First-principles data

r²SCAN predicts that Rb6U2Mo4O21 in P-1 has an occupation n_4p per Rb atom of 6.0, a DOS-weighted average of E − E_VBM over occupied Rb 4p states of -8.70 eV, an occupation n_6d per U atom of 1.7, a DOS-weighted average of E − E_VBM over occupied U 6d states of -3.23 eV, an occupation n_5f per U atom of 2.6 and a DOS-weighted average of E − E_VBM over occupied U 5f states of -1.70 eV.
r²SCAN gives Fe2MnSi in P4/mmm an imaginary part of the interband dielectric function at 0.5 eV of 31, an imaginary part of the interband dielectric function at 0.75 eV of 43, an imaginary part of the interband dielectric function at 1 eV of 56, an imaginary part of the interband dielectric function at 1.25 eV of 51, an imaginary part of the interband dielectric function at 1.5 eV of 39 and an imaginary part of the interband dielectric function at 2 eV of 26.
r²SCAN gives Hf3FeAl12 in P4/mmm a DOS(E_F) (with SOC) of 0.32 per eV per atom and an E_coh with spin-orbit coupling of 4.43 eV per atom.
r2SCAN+rVV10 shifted to the HSE06 gap predicts that RbAuPSe2S in C2/m has a calculated offset of the absorption onset above the band gap of 0.25 eV, a direct absorption onset at α = 10 μm⁻¹ of 3.25 eV, an α_dir(589 nm) of 0.56 per μm and a theoretical maximum power conversion efficiency of a 0.5 μm thick solar cell from direct absorption of 16.2 %.